{"formula": "Ca3GaN", "sg": "Pm-3m", "xc": "r²SCAN", "heat of formation [eV atom⁻¹]": -0.7}
{"formula": "Mn2Ru(CN)6", "sg": "P-31m", "xc": "r²SCAN", "heat of formation [eV atom⁻¹]": 0.0}
{"formula": "MgGa₆Al₅Nb₃O₂₄", "sg": "Cm, No. 8", "xc": "r²SCAN", "heat of formation [eV atom⁻¹]": -2.7}
{"formula": "Ag₂AuSn₅P₆", "sg": "I4̄2m, No. 121", "xc": "r²SCAN", "heat of formation [eV atom⁻¹]": 0.0}
{"formula": "LuHf3NiIr3Bi4", "sg": "R3m", "xc": "r2SCAN+rVV10", "heat of formation [eV atom⁻¹]": -0.7}
{"formula": "ThB₂N", "sg": "R3̄m, No. 166", "xc": "GGA-PBEsol", "heat of formation [eV atom⁻¹]": -0.9}
{"formula": "MgBe₂O₃", "sg": "Cmc2₁, No. 36", "xc": "r²SCAN", "heat of formation [eV atom⁻¹]": -2.9}
{"formula": "CdMnO₃", "sg": "Pnma, No. 62", "xc": "r2SCAN+U", "heat of formation [eV atom⁻¹]": -1.6}